Simulation summary

tetragonal ZrTa₂Al₄ in I4/mmm, #139 was studied in LDA (remark: doubtful: it includes the strain energy of another functional's geometry), where its formation energy from the elements equals -0.4 eV per atom.

orthorhombic Ti₅C₄O in Immm, #71 was studied in LDA (remark: doubtful: it includes the strain energy of another functional's geometry), where its formation energy from the elements equals -1.4 eV per atom.

CdHg4Se4Te in I-4m2 was studied in PET-OMat-S (machine-learned potential), where its formation energy from the elements equals -0.3 eV per atom.

Within PBEsol, tetragonal HfZrN₂O in I4mm, #107 is found to have a formation energy from the elements of -2.2 eV per atom.

tetragonal Mn₄RhCo₃ in I4/mmm, #139 was studied in AM05 (remark: doubtful: it includes the strain energy of another functional's geometry), where its formation energy from the elements equals 0.1 eV per atom.

orthorhombic ordered Hf₂Sb₀.₅As₀.₅ in Cmcm, #63 was studied in r2SCAN, where its formation energy from the elements equals -0.6 eV per atom.

Within r2SCAN+SOC, trigonal Ta₃Nb₄N₇ in P3m1, #156 is found to have a formation energy from the elements of -1.3 eV per atom.

Within r2SCAN, tetragonal NbMo₃Al₄ in I4mm, #107 is found to have a formation energy from the elements of -0.2 eV per atom.

triclinic SrAg₂SiTe₃Se in P1, #1 was studied in PET-OMat-S (machine-learned potential), where its formation energy from the elements equals -0.5 eV per atom.

Within LDA, tetragonal In₂AlPAs₂ in I4̄m2, #119 (remark: doubtful: it includes the strain energy of another functional's geometry) is found to have a formation energy from the elements of -0.3 eV per atom.

orthorhombic Ca₂MgNi₂ in Immm, #71 was studied in PBEsol, where its formation energy from the elements equals -0.1 eV per atom.

Within PBEsol, Si3Ge2Sn in Cm is found to have a formation energy from the elements of 0.1 eV per atom.